C20H16Br2 in P-1
functional: r2SCAN+rVV10
elastic constant C11: 13.8 GPa
elastic constant C12: 8.7 GPa
elastic constant C13: 7.4 GPa
elastic constant C22: 19.0 GPa
elastic constant C23: 7.5 GPa
elastic constant C33: 31.4 GPa

SrNi2P3 in P21/c
functional: r2SCAN shifted to the HSE06 gap
n(589 nm) at 21° from c: 2.32
real part of the refractive index at 589 nm with the electric field 38° off the a axis: 3.08
nb(589 nm): 3.34

strontium hafnium phosphide Sr4HfP4 in P-43n
functional: r2SCAN+rVV10
modulus of rigidity (G): 25.0 GPa
elastic modulus: 64.4 GPa
Poisson's coefficient ν: 0.29
D_calc: 4.19 g/cm³
hydrostatic bulk modulus: 50.5 GPa
AU: 0.00

Br6I2PdRb in P1
functional: r2SCAN+rVV10
average volume per atom: 36.4 Å3/atom

thallium silver thorium telluride Tl2Ag2ThTe4 in C2/m
functional: r2SCAN+rVV10
me*: 0.68 m_e

Ca-Pt-Ga-Sn compound Ca2Pt4GaSn3 in P-4m2
functional: r²SCAN
reflectance at 450 nm: 46 %
reflectance at 550 nm: 63 %
reflectance at 633 nm: 64 %
reflectance at 650 nm: 66 %

PtAgTlH6 in P312
functional: r²SCAN
in-plane (ab) hole effective mass: 0.68 m_e
effective hole mass along the crystallographic c axis: 0.61 m_e

silver gallium sulfide in Pmn2_1
functional: r²SCAN
r2SCAN Eg w/o SOC: 0.15 eV
expt.: AgGaS2 (chalcopyrite, I-42d): band gap 2.55 eV

bismuth antimonide Bi11Sb in Cm
functional: r2SCAN+rVV10
shortest Bi–Sb bond length: 2.99 Å
nearest-neighbour Bi–Bi distance: 3.06 Å

YRhGe3 in I4mm
functional: r²SCAN
resistivity–mean free path product along the worst axis: 21.7 ×10⁻¹⁶ Ω m²

Zr-Ta-Pt compound Zr2TaPt in P4/mmm
functional: r²SCAN
width of the hyperbolic region: 0.00 eV
interband ε2 averaged over 800–2500 nm: 43

AgBSe2 in C2/m
functional: r2SCAN+rVV10
shortest B–Se bond length: 1.92 Å
shortest Ag–Se bond length: 2.56 Å